First-principles data

EtI adsorbed on β-Si3N4(0001) with 6.0 NH2 and 6.0 NH per nm², associative (non-dissociative) adsorption at 0.67 nm⁻² / r²SCAN+rVV10 (remark: not checked against measurements) / ΔE_ads (negative means binding) -0.47 eV